Calculated properties

formula, space group, case, theory, remark, result
Na3SbAs2Cl2, Fmm2, at 4.5 GPa, PBEsol, doubtful, N(E) within ~0.2 eV of EF 0.338 states/eV per atom
Pb2SrHfO6, "Fm-3m, cubic", -, r2SCAN, -, N(E) within ~0.2 eV of EF 1.272 states/eV per atom
TiTaRu2, "Fm-3m, cubic", with the lattice vectors of TiTaMo2, PBEsol, doubtful, N(E) within ~0.2 eV of EF 0.988 states/eV per atom
Li2NiIn, F-43m, -, PBE, -, N(E) within ~0.2 eV of EF 0.456 states/eV per atom; ⟨vF⟩ 6.917 10⁵ m/s
WNbC2, "R-3m, rhombohedral", -, PBE, -, N(E) within ~0.2 eV of EF 0.442 states/eV per atom
VO2, "P4_2/mnm, tetragonal", with the lattice vectors of NbO2, optB88-vdW+U, -, N(E) within ~0.2 eV of EF 0.947 states/eV per atom; electron spin polarization in an energy window around EF 100 %; maximum site-projected spin moment 1.296 μB
ZrTiIr4, F-43m, -, r2SCAN, -, N(E) within ~0.2 eV of EF 1.030 states/eV per atom
body-centered cubic Ru, -, under 4 GPa, PBE, -, N(E) within ~0.2 eV of EF 1.965 states/eV per atom; enthalpy referenced to the hcp (A3) phase 635.6 meV/atom
TiSnSe4, -, "2D sheet, in-plane εxx = εyy = +1%", rSCAN, doubtful, N(E) within ~0.2 eV of EF 0.182 states/eV per atom
HfZrSnSe6, P3m1, -, LAK, -, N(E) within ~0.2 eV of EF 0.330 states/eV per atom
LaCu2Ge2, "I4/mmm, tetragonal", -, PBE, -, N(E) within ~0.2 eV of EF 0.268 states/eV per atom
Nb2CP MAX phase, -, -, LAK, -, N(E) within ~0.2 eV of EF 0.328 states/eV per atom
Ta5SbAs3, "Cm, monoclinic", "under biaxial strain of +2% in the (001) plane, other dimensions fixed", PBE, -, N(E) within ~0.2 eV of EF 0.372 states/eV per atom
Zr2VRu3Si3, "Amm2, orthorhombic", -, PBEsol, -, N(E) within ~0.2 eV of EF 0.631 states/eV per atom; electron spin polarization in an energy window around EF 14.50 %; maximum site-projected spin moment 0.826 μB
Ba2CeMoO6, "P4/mmm, tetragonal", -, LAK, -, N(E) within ~0.2 eV of EF 0.196 states/eV per atom
MgIn, "R-3m, rhombohedral", -, PBE, -, N(E) within ~0.2 eV of EF 0.379 states/eV per atom; ⟨vF⟩ 12.10 10⁵ m/s
SnPtS2Te2, "P2/m, monoclinic", -0.75% (001) biaxial strain, TPSS, -, N(E) within ~0.2 eV of EF 0.232 states/eV per atom
LaNi2P2, "I4/mmm, tetragonal", uniaxial strain ε = -1% along [110], SCAN, doubtful: it relaxed to a cell whose proportions differ from the given one's by over 8%, N(E) within ~0.2 eV of EF 0.597 states/eV per atom; E_strain 0.511 meV/atom; stress along the uniaxial loading direction (positive for tension) -1.243 GPa
Ga2NP, "R3m, rhombohedral", "[0001] axis strained by -2.4%, remaining dimensions unchanged", LDA, -, N(E) within ~0.2 eV of EF 0.064 states/eV per atom; E_strain 7.127 meV/atom; stress along the uniaxial loading direction (positive for tension) -6.501 GPa
Sb2AlP2As, "I-4m2, tetragonal", -, PBEsol, -, N(E) within ~0.2 eV of EF 0.252 states/eV per atom
YAlGa, "Cmcm, orthorhombic", -, PBEsol, -, N(E) within ~0.2 eV of EF 0.466 states/eV per atom
YNb3C3, "P-6m2, hexagonal", "under biaxial strain of +3% in the (0001) plane, other dimensions fixed", WC, -, N(E) within ~0.2 eV of EF 1.066 states/eV per atom
WVO4, "Cmmm, orthorhombic", -1% (001) biaxial strain, PBE, -, N(E) within ~0.2 eV of EF 0.637 states/eV per atom; E_strain 3.395 meV/atom; direction-averaged in-plane stress σip (positive for tension) -4.794 GPa
tetragonal WSi2, I4/mmm, -2% uniaxial strain along [100], PBE+SOC, -, N(E) within ~0.2 eV of EF 0.098 states/eV per atom
Fe5Pt3Ni2, "P4/mmm, tetragonal", uniaxial strain ε = -0.75% along [100], PBEsol, -, N(E) within ~0.2 eV of EF 0.687 states/eV per atom; electron spin polarization in an energy window around EF -43.51 %; maximum site-projected spin moment 2.745 μB; E_strain 0.682 meV/atom; stress along the uniaxial loading direction (positive for tension) -2.358 GPa
Ni2GeSi, Pmc21, -, PBEsol, doubtful, N(E) within ~0.2 eV of EF 0.255 states/eV per atom
Hf4WSi5, "R-3m, rhombohedral", under 6 GPa, PBEsol, -, N(E) within ~0.2 eV of EF 0.307 states/eV per atom
GaBNAs, "R3m, rhombohedral", under 2 GPa, r2SCAN, -, N(E) within ~0.2 eV of EF 0.125 states/eV per atom
Pt2S2SeTe, "Cm, monoclinic", uniaxial strain ε = -1% along [100], LDA, -, N(E) within ~0.2 eV of EF 0.235 states/eV per atom; E_strain 0.686 meV/atom
SnAsGe2, Pmm2, -, PBEsol, -, N(E) within ~0.2 eV of EF 0.392 states/eV per atom; ⟨vF⟩ 9.606 10⁵ m/s
MoRu, "P-6m2, hexagonal", +1.6% (0001) biaxial strain, TPSS, -, N(E) within ~0.2 eV of EF 0.995 states/eV per atom; ⟨vF⟩ 4.682 10⁵ m/s
W2In2PSi, "Amm2, orthorhombic", -, LDA, -, N(E) within ~0.2 eV of EF 0.463 states/eV per atom